Computed values

| crystal | system | theory | breaking Cu–N bond length [Å] | MBO of the breaking Cu–N bond | breaking H–N bond length [Å] | MBO of the breaking H–N bond | incipient Cu–N bond distance [Å] | Mayer bond order of the forming Cu-N bond |
|---|---|---|---|---|---|---|---|---|
| transition state of the gas-phase protolysis Cu(iPr-amd) + (CH3)2NNH2 → Cu(CH3N(CH3)NH) + HiPr-amd | singlet path; HiPr-amd: N,N'-diisopropylacetamidine, iPr-amd: N,N'-diisopropylacetamidinate | ωB97X-D3(BJ) | 1.92 | 0.60 | 1.32 | 0.56 | 1.94 | 0.68 |